DFT results

Compound & Space group & System & Method & Remark & Cell volume per atom [A^3/atom] \\
\hline
Ge2SiN4 & Cc, No. 9 & at 16 GPa & PET-MAD-S 1.6 (machine-learned potential) & - & 10.0 \\
pyrochlore lutetium stannate & - & - & PBE & - & 13.1 \\
PtGeSe2 & P4mm, No. 99 & - & rVV10 & - & 23.1 \\
W2MoS3Se3 & Cm, No. 8 & - & GFN1-xTB (tight binding) & - & 18.0 \\
Mg2Mn2N & P4/mmm, No. 123 & +1% uniaxial strain along [100] & PET-OMat-S (machine-learned potential) & not the ground state & 14.3 \\
Ni4In7Sb & R3m, No. 160 & -1.2% biaxial strain in the (0001) plane & LDA & - & 18.5 \\
CdI2-type hafnium disulfide & - & - & LDA & - & 20.4 \\
SnSi11 & C2, No. 5 & - & GFN1-xTB (tight binding) & - & 22.6 \\